r²SCAN+rVV10 run on amorphous Al2O3, reaction Al-O + HCl → Al-Cl + H-O of one molecule with one Al-O bond, at one 1.77 Å bond picked for a low transition state, with the attacked Al bonded to 4 O, and the leaving O to 3 Al at angles of 91° and 138° to the bond, in the product (remark: a learned potential made the glass; other bonds change too; the molecule falls apart with next to no barrier; the attacked bond doesn't fully break) finished: Bader charge on the attacked Al atom = 2.50 e, leaving O Bader charge = -1.51 e, atoms-in-molecules (AIM) net charge of the molecule's chlorine = -0.84 e, Bader charge on the transferred H atom = 0.62 e